Simulation summary

## TaTcSi (P-62m, no. 189)
DFT-r2SCAN results
abs(C_Q) for Tc: 24.5 MHz
max. NQR freq. (Tc): 4.02 MHz